DFT results

We ran r²SCAN on Sc6In5Sn [Immm] and found that its computed energy gap is 0.00 eV.